monoclinic HfO2 [P21/c], C on O's site next to S on O's site, charge +1, spin 1/2, on the O site with 3 Hf at a mean 2.08 Å and the O site with 3 Hf at a mean 2.08 Å, about C1 symmetry, nucleus: Hf with 6 O at 2.04 to 2.29 Å and 1 S at 2.62 Å, 3.44 Å from the atom with the most spin; PBEsol on HSE06 geometries; integrated spin magnetization in the atom's Voronoi volume: 0.046 electrons
4H-silicon carbide [P6$_{3}$mc, No. 186], complex of chlorine incorporated on the carbon sublattice and antisite carbon on the silicon sublattice, 4H polytype, charge 0, spin 1/2, on the hexagonal site of C and the quasi-cubic site of Si, about Cs symmetry, nucleus: Si with 3 C at 1.83 Å, 1 Cl at 2.51 Å and 2 Si at 2.64 to 2.65 Å, with the most spin; r2SCAN on HSE06 geometries; integrated spin magnetization in the atom's Voronoi volume: 0.327 electrons